When gaseous MoH2F4⁺ (doublet, rearranged, cation of: tetrafluorodihydridomolybdenum) is calculated with ωB97X-D3(BJ), the minimum internuclear distance r_min(Mo–H) is 1.647 Å and the minimum internuclear distance r_min(Mo–F) is 1.765 Å.
We ran ωB97X-D3(BJ) on gaseous MoH2Cl2⁺ (quartet, rearranged, cation of: dichlorodihydridomolybdenum) (remark: a ground state's spin is unsure) and found that its minimum internuclear distance r_min(Mo–H) is 1.989 Å and its minimum internuclear distance r_min(Mo–Cl) is 2.182 Å.